Calculated properties

- AlInB2N4 (Pm), -1.5% uniaxial strain along [001]: DFT-r2SCAN lattice parameter along the a axis 4.767 Å, b-axis length 2.902 Å, lattice parameter c 5.197 Å, density 5.069 g cm⁻³, average nearest-neighbor distance 1.690 Å, d_min(Al–first shell) 1.892 Å
- SnAlMg6 (P4/mmm): DFT-HSE06 N(E) within ~0.2 eV of EF 0.348 states/eV per atom
- Ca2NaRbAsSb (P4mm): GW (G0W0 from LDA) theoretical min. direct gap 1.504 eV
- MoLuN3 (Cmcm): mBEEF harmonic mean of the directional hole effective masses 0.682 m_0